Sn2PtS5Se (Cm); rVV10; computed band gap 0.76 eV
Y₄Ni₃Ga (Pmm2, No. 25); r²SCAN; density of states within about 0.4 eV of the Fermi level 0.753 states/eV per atom
CdZn2STe2 (Imm2); PBEsol+U; hole mass (harmonic mean over directions) 0.212 m_e
InAlP₂ (Pmm2, No. 25), point defect Vac_Al⁰ (site 3 of 3), 24-atom simulation cell, with respect to the elemental phases; PBEsol; defect formation energy 4.82 eV
SnAu, (110)-oriented film, thickness of about 15 Å, with substitution of the outermost Sn by In; HLE17; density of states within about 0.2 eV of the Fermi level 0.373 states/eV per atom
AgLiCdSiSe₃S (P1, No. 1); PET-OMAD-S+D3(BJ) (machine-learned potential); volume 22.3 Å³/atom
nickel germanate (I4₁/amd, No. 141), point defect Pt_Ni, 1 of 8 replaced; r²SCAN; net spin moment of the cell 14 μB; largest spin moment on one atom 1.668 μB
Rb2VCl4Br2 (I4/mmm), (100) surface, 10.6 Å film; HISS; computed band gap 2.58 eV
Mg₇Pd₂Ag (P3m1, No. 156); MACE-MPA-0 (machine-learned potential); volume 20.7 Å³/atom
eta-carbide Nb₃Cr₃C, point defect W_Nb, 1 of 12 replaced; PET-OMat-S (machine-learned potential); substitution energy 0.30 eV
FeIr7 (Fm-3m); r²SCAN; density of states within about 0.4 eV of the Fermi level 0.827 states/eV per atom; largest spin moment on one atom 3.403 μB
Ti₆PdSb (Pm3̄, No. 200); HSE06; density of states within about 0.4 eV of the Fermi level 0.690 states/eV per atom; shear modulus (Hill average) 69.73 GPa; Young's modulus (Hill average) 179.2 GPa; elastic constant C11 244.2 GPa; elastic constant C12 86.13 GPa; elastic constant C44 64.14 GPa